First-principles data

Calculations on Bi2Sb2Se3TeS2 in Pm with PBE+D3 (remark: doubtful: the gap is so narrow that the bands may be inverted) yield a hole effective mass (harmonic mean over directions) of 0.296 m_e. With DFT (LDA), we obtain for TaAsO5 in P4/nmm (remark: doubtful) a hole effective mass (harmonic mean over directions) of 2.721 m_e. Calculations on Sc2AlGaO6 in Cm with DFT-PBE (remark: doubtful) yield a hole effective mass (harmonic mean over directions) of 2.177 m_e. With DFT-PBE, we obtain for LiSbTi2O6 in R3 (remark: doubtful) a hole effective mass (harmonic mean over directions) of 2.471 m_e. Calculations on YScTa2O8 in P2 with DFT-PBE yield a hole effective mass (harmonic mean over directions) of 2.937 m_e and an enthalpy of mixing ΔH_mix from the P2/c end members YTaO4 and ScTaO4 of 18.39 meV per atom. Calculations on CaBe2CS in P3m1 with DFT-PBE yield a hole effective mass (harmonic mean over directions) of 0.500 m_e, a Voigt–Reuss–Hill shear modulus of 68.66 GPa, an E_Hill of 165.3 GPa, a single-crystal elastic constant C11 of 192.1 GPa and a single-crystal elastic constant C12 of 45.98 GPa. Calculations on In2AlGaO6 in R3 with PBEsol+D3(BJ) (remark: doubtful) yield a hole effective mass (harmonic mean over directions) of 1.776 m_e. With DFT-PBEsol, we obtain for Al5InPAs5 in Pm a hole effective mass (harmonic mean over directions) of 0.233 m_e and an enthalpy of mixing ΔH_mix from the Pm end members In6PAs5 and Al6PAs5 of 11.04 meV per atom. With DFT-r2SCAN, we obtain for MgCdAl4S8 in F-43m a hole effective mass (harmonic mean over directions) of 0.866 m_e. Calculations on Mg2GeSiN4 in P21 with DFT-PBEsol yield a hole effective mass (harmonic mean over directions) of 1.589 m_e. With DFT-r2SCAN, we obtain for HfSiO4 (hafnium(IV) silicate) in Fmmm (remark: doubtful) a hole effective mass (harmonic mean over directions) of 1.774 m_e. Calculations on InGaSe2 in P-3m1 with DFT (LDA) yield a hole effective mass (harmonic mean over directions) of 0.115 m_e, a Voigt–Reuss–Hill shear modulus of 16.15 GPa, an E_Hill of 41.07 GPa, a single-crystal elastic constant C11 of 83.13 GPa and a single-crystal elastic constant C12 of 25.21 GPa. Calculations on YScAl2N4 in Pmmm with DFT (LDA) yield a hole effective mass (harmonic mean over directions) of 0.366 m_e. Calculations on ZnAl2Se4 (zinc aluminum selenide) in C2 with DFT-PBEsol yield a hole effective mass (harmonic mean over directions) of 0.394 m_e. With DFT-PBE, we obtain for Y2ScAl3N6 in Pmmm a hole effective mass (harmonic mean over directions) of 0.278 m_e and a highest phonon frequency at q = 0 for the cell used in the calculation of 695.6 cm-1. Calculations on In6AlGaN8 in Cm with LAK (remark: doubtful) yield a hole effective mass (harmonic mean over directions) of 0.726 m_e. With RPBE, we obtain for MgTe (magnesium telluride) in F-43m a hole effective mass (harmonic mean over directions) of 0.444 m_e. Calculations on Al2In3P3Sb2 in Cm with DFT-PBE (remark: doubtful) yield a hole effective mass (harmonic mean over directions) of 0.295 m_e. With r2SCAN+rVV10, we obtain for a sheet of CdH2O2 in P-3m1 (2 layers) (remark: doubtful) a hole effective mass (harmonic mean over directions) of 1.132 m_e. Calculations on S (elemental sulfur) in P3121 with PBE+D4 yield a hole effective mass (harmonic mean over directions) of 0.729 m_e. With RPBE+U, we obtain for HfMoFe2Sb2 in R3m (remark: doubtful) a hole effective mass (harmonic mean over directions) of 1.642 m_e. With DFT-r2SCAN, we obtain for Sc2TaNbN4O2 in Amm2 (remark: doubtful) a hole effective mass (harmonic mean over directions) of 0.596 m_e. Calculations on Cd3Zn3Se3TeS2 in Cm with DFT-PBE yield a hole effective mass (harmonic mean over directions) of 0.266 m_e. With DFT (LDA), we obtain for Ga3Al2P3As2 in R3m a hole effective mass (harmonic mean over directions) of 0.216 m_e.